crystal  space group  functional  formation energy [eV per atom]
Tl3PO4  P63  r²SCAN  -1.68
anti-K2NiF4-type K4OBr2  -  rev-vdW-DF2  -1.55
KLuSnO4  P2_1/c  r²SCAN+rVV10  -2.63
Sr2CoO4  I4/mmm  r²SCAN+U  -2.27
TlLaTeSe  P3m1  r²SCAN+rVV10  -1.44
Y2Fe2Br  P-6m2  GGA-PBE  -0.62
CsSrAl5Ge  P4/nmm  r²SCAN+rVV10  -0.26
CuInSiTe4  I-4  r²SCAN+rVV10  -0.22
TlMg2H2F7  Amm2  r²SCAN+rVV10  -2.73
NaRu2P2  I4/mmm  r²SCAN+rVV10  -0.69
RhSiAs  P21/c  r²SCAN  -0.49
KBa2PdH5  I4/mcm  r²SCAN  -0.51
Na2Ca2Eu  P-3m1  r²SCAN+rVV10  0.03
K2CuSb  Cmcm  r²SCAN+rVV10  -0.39
NaPdH  I4/mmm  r²SCAN  -0.23
L12 NbRu3  -  GGA-PBE  -0.13